Simulation summary

Within DD-PBE0 on HSE06 geometries, a copper interstitial complexed with substitutional sulfur on the oxygen site in monoclinic HfO2 (No. 14) (charge +2, spin 1/2, on the O site with 3 Hf at a mean 2.08 Å, about C1 symmetry, nucleus: O with 3 Hf at 2.08 to 2.10 Å, 4.67 Å from the atom with the most spin) is found to have an isotropic hyperfine interaction with the oxygen-17 nucleus of -5.32 MHz, a ¹⁷O anisotropic HFCC A_aniso (A∥ = A_iso + 2A_aniso) of -2.31 MHz, a CQ(¹⁷O) of -1.21 MHz and a Voronoi atomic spin population ρ of 0.014 electrons.